thermal atomic layer deposition of Mo on the (110) face of molybdenum from dicarbonyl(η5-cyclopentadienyl)nitrosylmolybdenum and then (CH3)3CNH2, doses: 10 Pa for 2 s then 100 Pa for 10 s, with 5 s purges; a mean-field microkinetic model on rev-vdW-DF2 (worse than guessing on published processes) (remark: this model missed its lab check; the model has no sink for the precursor's carbon, so any that stays limits growth; no growth of Mo, with solid C favoured; that may be false, as this functional puts deposition too far uphill); net Mo deposition per ALD cycle at 100 °C: 0.00 atoms/nm²; net Mo deposition per ALD cycle at 200 °C: 0.00 atoms/nm²; net Mo deposition per ALD cycle at 300 °C: 0.00 atoms/nm²